First-principles data

Formula, Case, Functional, Remark, Intrinsic coercive field from the path's steepest slope (forward) [MV/cm], Intrinsic coercive field from the path's steepest slope (backward) [MV/cm]
"Ge- and Ti-codoped o-ZrO₂ (Pca2₁), Ge at 3.12% and Ti at 3.12% of the cation sublattice", "zero stress, one Zr₃₀GeTiO₆₄ SQS supercell, coherent switching path through the t-phase", LDA, the same calculation in r2SCAN+rVV10 missed its lab check; real films switch at far lower fields, 10.5, 9.1
polar orthorhombic (Pca21) Hf₀.₇₅Zr₀.₂₅O₂ with La on 6.25% of the cation sites and compensating vacancies on 1.56% of the O sites, "zero external stress, one special quasi-random Hf₂₃Zr₇La₂O₆₃ cell, domain-wall-free switching with interchange of the spacer and polar layers", r2SCAN+rVV10, this method missed its lab check; real films switch at far lower fields, 12.3, 6.3
wurtzite GaN with Gd on 33.3% of the cation sites, "(0001) film at +2% biaxial strain, one quasi-random Ga32Gd16N48 cell, uniform polarization reversal through the layered hexagonal structure", r²SCAN, the same calculation in r2SCAN+rVV10 missed its lab check; real films switch at far lower fields, 25.5, 26.1
polar orthorhombic (Pca21) HfO₂ with Sc on 6.25% of the cation sites and compensating vacancies on 1.56% of the O sites, "Hf₃₀Sc₂O₆₃ SQS (one configuration), (111) film strained biaxially by +2%, collective polarization reversal with role reversal of polar and spacer layers", r²SCAN, the same calculation in r2SCAN+rVV10 missed its lab check; another path to the same state is lower; real films switch at far lower fields, 11.8, 12.1
"o-Hf₀.₅Zr₀.₅O₂ (Pca2₁, polar) with 3.12% of O sites vacant and uncompensated", "Hf₁₆Zr₁₆O₆₂ SQS (one configuration), (111) film strained biaxially by +2%, collective polarization reversal with role reversal of polar and spacer layers", GGA-PBEsol, the same calculation in r2SCAN+rVV10 missed its lab check; another path to the same state is lower; real films switch at far lower fields, 15.0, 11.7
polar orthorhombic (Pca21) ZrO2 with Be on 3.12% of the cation sites and compensating vacancies on 1.56% of the O sites, "(001) film at 0% biaxial strain, one quasi-random Zr31BeO63 cell, uniform polarization reversal with oxygen crossing the cation planes, through Pbcm", LDA, the same calculation in r2SCAN+rVV10 missed its lab check; real films switch at far lower fields, 22.9, 13.3
polar orthorhombic (Pca21) HfO₂ with Gd on 12.5% of the cation sites and compensating vacancies on 3.12% of the O sites, "film orientation (001), biaxial strain -2%, one Hf₂₈Gd₄O₆₂ SQS, switching path: uniform, via Pbcm, oxygen through the cation planes", r²SCAN, the same calculation in r2SCAN+rVV10 missed its lab check; real films switch at far lower fields, 22.2, 17.3
polar orthorhombic (Pca21) HfO2 with Sc on 6.25% of the cation sites and V on 6.25% of the cation sites, "stress-free, one quasi-random Hf28Sc2V2O64 cell, uniform polarization reversal with the polar and spacer layers swapping roles", r²SCAN, the same calculation in r2SCAN+rVV10 missed its lab check; another path to the same state is lower; real films switch at far lower fields, 12.2, 13.9
"layer-ordered aluminum-substituted ZrO₂ in the polar oIII phase (Pca2_1, 12.5 cat.% dopant filling consecutive cation planes in turn normal to a, compensated by V_O on 3.12% of the O sublattice)", "Zr₂₈Al₄O₆₂ cell at zero stress, coherent polarization reversal along the Pbcm pathway, O ions moving across the cation planes", r2SCAN+rVV10, this method missed its lab check; the polar phase is strongly distorted; real films switch at far lower fields, 25.2, 14.5
"Ba- and W-codoped o-HfO₂ (Pca2₁), Ba at 3.12% and W at 3.12% of the cation sublattice", "fully relaxed, one Hf₃₀BaWO₆₄ SQS, uniform shift-across (SA) switching path through Pbcm, O passing through the cation planes", LDA, the same calculation in r2SCAN+rVV10 missed its lab check; real films switch at far lower fields, 17.6, 20.9
"Sr- and W-codoped o-HfO₂ (Pca2₁), Sr at 3.12% and W at 3.12% of the cation sublattice", "fully relaxed, one Hf₃₀SrWO₆₄ SQS, uniform shift-across (SA) switching path through Pbcm, O passing through the cation planes", LDA, the same calculation in r2SCAN+rVV10 missed its lab check; real films switch at far lower fields, 18.7, 21.7
polar orthorhombic (Pca21) ZrO2 with Al on 6.25% of the cation sites and H on 3.12% of the anion sites, "stress-free, one quasi-random Zr30Al2O62H2 cell, uniform polarization reversal through the tetragonal structure", GGA-PBEsol, the same calculation in r2SCAN+rVV10 missed its lab check; real films switch at far lower fields, 8.5, 5.4
polar orthorhombic (Pca21) Hf0.5Zr0.5O2 with Mg on 3.12% of the cation sites and Ta on 6.25% of the cation sites, "stress-free, one quasi-random Zr15Hf14Ta2MgO64 cell, uniform polarization reversal with the polar and spacer layers swapping roles", r²SCAN, the same calculation in r2SCAN+rVV10 missed its lab check; another path to the same state is lower; real films switch at far lower fields, 11.6, 14.3
polar orthorhombic (Pca21) HfO₂ with Al on 12.5% of the cation sites and compensating vacancies on 3.12% of the O sites, "film orientation (111), biaxial strain -2%, one Hf₂₈Al₄O₆₂ SQS, switching path: uniform, via Pbcm, oxygen through the cation planes", r2SCAN+rVV10, this method missed its lab check; a more distorted form of the stress-free polar phase is lower; real films switch at far lower fields, 17.5, 17.2
"nitrogen-doped polar orthorhombic Hf₀.₅Zr₀.₅O₂ (space group Pca2_1), N on 3.12% of anion sites, compensating V_O on 1.56% of O sites", "Hf₁₆Zr₁₆O₆₁N₂ SQS (one configuration), (111) film strained biaxially by +2%, collective polarization reversal with role reversal of polar and spacer layers", r²SCAN, the same calculation in r2SCAN+rVV10 missed its lab check; real films switch at far lower fields, 8.1, 4.8
polar orthorhombic (Pca21) ZrO₂ with Ga on 6.25% of the cation sites and compensating vacancies on 1.56% of the O sites, "film orientation (111), biaxial strain 0%, one Zr₃₀Ga₂O₆₃ SQS, switching path: uniform, via Pbcm, oxygen through the cation planes", r²SCAN, the same calculation in r2SCAN+rVV10 missed its lab check; real films switch at far lower fields, 15.3, 14.0
Zn-doped wurtzite BeO with Zn on 25% of cation sites, "zero stress, one Be₃₆Zn₁₂O₄₈ SQS supercell, coherent switching path through the planar layered-hexagonal structure", LDA, the same calculation in r2SCAN+rVV10 missed its lab check; real films switch at far lower fields, 43.2, 41.2
ferroelectric orthorhombic ZrO₂ (space group Pca21) with 1.56% of the anion sites occupied by N and 1.56% by Cl, "Zr₃₂O₆₂NCl cell, zero applied stress, homogeneous P reversal with polar → spacer and spacer → polar layer transformation", r2SCAN+rVV10, this method missed its lab check; another path to the same state is lower; real films switch at far lower fields, 12.8, 9.4
"La- and Ta-codoped o-HfO₂ (Pca2₁), La at 6.25% and Ta at 6.25% of the cation sublattice", "Hf₂₈La₂Ta₂O₆₄ SQS (one configuration), (001) film strained biaxially by 0%, collective polarization reversal with role reversal of polar and spacer layers", r2SCAN+rVV10, this method missed its lab check; real films switch at far lower fields, 13.1, 12.7
"Al- and V-codoped o-ZrO₂ (Pca2₁), Al at 3.12% and V at 3.12% of the cation sublattice", "fully relaxed, one Zr₃₀AlVO₆₄ SQS, uniform shift-across (SA) switching path through Pbcm, O passing through the cation planes", GGA-PBEsol, the same calculation in r2SCAN+rVV10 missed its lab check; real films switch at far lower fields, 12.8, 13.3
polar orthorhombic (Pca21) HfO2 with Sr on 6.25% of the cation sites and compensating vacancies on 3.12% of the O sites, "(111) film at 0% biaxial strain, one quasi-random Hf30Sr2O62 cell, uniform polarization reversal through the tetragonal structure", LDA, the same calculation in r2SCAN+rVV10 missed its lab check; the tetragonal structure is distorted; real films switch at far lower fields, 16.8, 8.8
polar orthorhombic (Pca21) Hf₀.₅Zr₀.₅O₂ with Be on 3.12% of the cation sites and compensating vacancies on 1.56% of the O sites, "ε = -2% (biaxial), (001) film, Zr₁₆Hf₁₅BeO₆₃ SQS supercell, uniform P reversal along the tetragonal-mediated path", LDA, the same calculation in r2SCAN+rVV10 missed its lab check; real films switch at far lower fields, 11.1, 9.3
polar orthorhombic (Pca21) HfO₂ with La on 6.25% of the cation sites and compensating vacancies on 1.56% of the O sites, "ε = -3% (biaxial), (001) film, Hf₃₀La₂O₆₃ SQS supercell, uniform P reversal along the tetragonal-mediated path", GGA-PBEsol, the same calculation in r2SCAN+rVV10 missed its lab check; the tetragonal structure is distorted; real films switch at far lower fields, 20.9, 13.3
"o-ZrO₂ (Pca2₁, polar)", "-2% biaxially strained (101) film, homogeneous polarization reversal along the T-phase path", GGA-PBEsol, the same calculation in r2SCAN+rVV10 missed its lab check; real films switch at far lower fields, 9.0, 9.1